{"compound": "WMoGeSi3", "space_group": "Cm", "system": "+1% biaxial strain in the (001) plane", "method": "DFT-PBEsol", "lattice parameter along the a axis [Å]": 8.621, "lattice constant b [Å]": 3.258, "lattice constant c [Å]": 6.436, "mass density [g/cm³]": 8.678, "mean NN distance [Å]": 2.609, "minimum distance from Mo to its nearest neighbors [Å]": 2.612}
{"compound": "Cs4K2Co2O5", "space_group": "C2/m, #12", "method": "PBE+U", "lattice parameter along the a axis [Å]": 7.182, "lattice constant b [Å]": 12.17, "lattice constant c [Å]": 7.130, "lattice angle β of the conventional cell [deg]": 93.80}
{"compound": "La7Mn2Al", "space_group": "P4/mbm, #127", "method": "DFT-PBE", "lattice parameter along the a axis [Å]": 12.42, "lattice constant c [Å]": 3.977}
{"compound": "B2 RuGa", "method": "DFT-PBE", "lattice parameter along the a axis [Å]": 3.029, "mass density [g/cm³]": 10.21, "mean NN distance [Å]": 2.623, "experiment": "a = 3.01 Å (CsCl type)"}
{"compound": "MgAl2SnO6", "space_group": "P-3m1, #164", "method": "PBE+D3(BJ)", "lattice parameter along the a axis [Å]": 3.100, "lattice constant c [Å]": 13.54, "mass density [g/cm³]": 4.318, "mean NN distance [Å]": 1.890, "minimum distance from Mg to its nearest neighbors [Å]": 2.100, "distance from Mg to its farthest first-shell neighbor [Å]": 2.100}
{"compound": "LiMnZrF7", "space_group": "Cmcm, #63", "method": "PBE+U", "lattice parameter along the a axis [Å]": 6.799, "lattice constant b [Å]": 10.59, "lattice constant c [Å]": 8.214}
{"compound": "NiCu2Al", "space_group": "F-43m, #216", "system": "6 GPa", "method": "DFT-PBEsol", "lattice parameter along the a axis [Å]": 5.642, "mass density [g/cm³]": 7.870, "mean NN distance [Å]": 2.443, "minimum distance from Al to its nearest neighbors [Å]": 2.443, "distance from Al to its farthest first-shell neighbor [Å]": 2.443, "relative volume variation [%]": -3.276}
{"compound": "PbSn3O4", "system": "ultrathin sheet, -1.2% uniaxial strain along the shortest lattice vector", "method": "DFT-PBEsol", "lattice parameter along the a axis [Å]": 4.017, "lattice constant b [Å]": 7.244, "mean NN distance [Å]": 2.204, "thickness between the outermost atoms [Å]": 2.419, "minimum distance from Sn to its nearest neighbors [Å]": 2.159, "distance from Sn to its farthest first-shell neighbor [Å]": 2.265}